DFT results

When a bilayer of GaSe-type GaInSe2 (Se-In-Ga-Se from the bottom) on GaSe-type GaInSe2 (Se-Ga-In-Se from the bottom) sliding from AbbA BaaB to AbbA CbbC stacking (stacking notation starts at the bottom, capitals mark anions) is calculated with optB86b-vdW (remark: not checked against measurements), the lattice constant (fixed at the lone layer's) is 3.893 Å.